DFT results

Formula  Space group  Case  Functional  Remark  Result
polar orthorhombic (Pca21) ZrO₂ with Al on 6.25% of the cation sites and compensating vacancies on 1.56% of the O sites  -  (111) thin film under +1% epitaxial strain, equal biaxial, one Zr₃₀Al₂O₆₃ SQS supercell, single-domain, Cartesian 1 along the longest lattice vector of the polar cell, 3 along +P with fluorite as the zero of polarization  DFT-PBEsol  not checked against measurements  elastic modulus C44 62 GPa; elastic modulus C55 44 GPa; elastic modulus C66 83 GPa
C54 titanium disilicide  Fddd, no. 70  diffusion of Ti-site Nb via Ti vacancies, path: the lowest for long-range travel  RPBE  a rival form or path lies close; not checked against measurements  lowest principal value of the elastic dipole difference, saddle point minus orientation-averaged ground state (positive = expansive) 0.4 eV; intermediate principal component of the activation elastic dipole, saddle point minus orientation-averaged ground state (positive if it expands the crystal) 9.2 eV; largest principal value of the saddle-point elastic dipole tensor relative to the orientationally averaged ground-state dipole tensor (positive for lattice expansion) 16.1 eV
HfHN* dissociation to HfH* and N* on HfN(100) with mixed Hf/N termination  -  -  rev-vdW-DF2  this method puts whole depositions too far uphill; the program warned about an electronic state  ΔE_rxn (species adsorbed separately) 2.87 eV
bare Pt(111)  -  acetic acid adsorbed, 1.07 nm² cell  RPBE//r2SCAN+rVV10  not checked against measurements; its electronic state is in doubt  ΔE_ads for the molecularly adsorbed state (negative = stable) 0.07 eV
B2 RuAl  Pm-3m  Li on Al's site  DFT-PBEsol  not checked against measurements  defect relaxation volume -1.6 Å3; dE_f/dε for biaxial strain in the (001) plane, tension positive 23 meV/%; strain coefficient of the formation energy for uniaxial stress along [100], tension positive 8 meV/%
m-HfO₂(001)/a-SiO₂ heterostructure  -  O atom (bonded to 1 Si at 1.69 Å and 2 Hf at 2.06 to 2.15 Å; 1.9 Å from the defect's centre; 0.2 Å into the monoclinic HfO2 from the interface) at an O vacancy (charge 0; 0.2 Å into the monoclinic HfO2 from the interface) in a stack  PBEsol ΔSCF on HSE06 geometries  atoms' shifts narrowly missed their lab check; one small model of the interface  O 1s XPS peak shift on the binding-energy scale, measured from the mean position inside the defect-free monoclinic-phase HfO₂ 0.46 eV; initial-state contribution to the O 1s core-level shift relative to the average line inside defect-free monoclinic HfO₂ 0.05 eV; final-state component of the O 1s CLS vs. the mean line in the interior of pristine m-HfO₂ 0.41 eV
α-quartz silica  -  (B_Si + S_O) complex, charge -1, atom: B with 3 O at 1.44 Å and 1 S at 2.02 Å, part of the defect  HSE06 ΔSCF on r2SCAN geometries  such values missed their lab check, which had only other elements  ΔEB(B 1s) relative to B_Si (q = -1) -0.44 eV
reaction cyclo[CH₂CH₂CH₂CH₂CH₂CH₂]* → cyclo[CH₂CH₂CH₂CH₂CH₂CH]* + H* on Si-terminated Mo₃Si(110)  -  -  optB88-vdW//rev-vdW-DF2  not checked against measurements  ΔE_rxn (species adsorbed separately) 0.31 eV
a vacancy of S beside a vacancy of S in free-standing monolayer PdS2 (pentagonal)  -  -  DFT-HSE06  not checked against measurements  binding energy (> 0 is attractive) for neutral defects -0.08 eV
YCoGa5  P4/mmm  r2SCAN structure  LAK + Boltzmann transport with a constant relaxation time  the same calculation in r2SCAN missed its lab check on Hall coefficients for a constant mean free path; the mean Hall coefficient's sign depends on the scattering that is assumed  weak-field ordinary Hall coefficient at 295 K with the magnetic field along the a axis 0.253 ×10⁻¹⁰ m³/C; normal Hall coefficient at 295 K in a weak magnetic field parallel to c (negative for n-type conduction) -2.45 ×10⁻¹⁰ m³/C; direction-averaged ordinary low-field Hall coefficient RH at 295 K (negative for electrons) -0.648 ×10⁻¹⁰ m³/C
a-InGaZnO₄ obtained at a quenching rate of 3 K ps⁻¹  -  O atom (bonded to 2 Ga and 1 Zn; 3.12 Å from the defect) at an O vacancy (charge 0; the missing O was bonded to 3 In and 1 Zn; nearest metals Zn at 1.7 Å, In at 1.8 Å, In at 2.6 Å, In at 3.1 Å and In at 3.3 Å)  HSE06 on r2SCAN geometries  such values missed their lab check; a learned potential made the glass  ¹⁷O quadrupole coupling constant (C_Q) 3.08 MHz
the gas-phase dissociation SiOI⁻ → SiI⁻ + O  -  -  ωB97M-V//ωB97X-D3(BJ)  not checked against measurements  reaction energy for dissociation at 0 K 7.62 eV